ScPt6Sb (space group P4/mmm) / DFT-r2SCAN / formation energy -0.66 eV/atom
Ag4Zn3Ga (space group P4/mmm) / DFT-r2SCAN / nearest neighbours (Ag–Zn) 2.71 Å / nearest neighbours (Ag–Ga) 2.82 Å
La4Ir3 (space group C2/m) / DFT-r2SCAN / plasma frequency 3.26 eV / rms Fermi velocity 4.32 ×10⁵ m/s / resistivity times mean free path 21.2 ×10⁻¹⁶ Ω m² / lowest plasma frequency 3.19 eV / highest plasma frequency 3.33 eV / resistivity times mean free path along best axis 20.2 ×10⁻¹⁶ Ω m²
LaPdGe3 (space group I4mm) / DFT-r2SCAN / states at the Fermi level 0.23 per eV per atom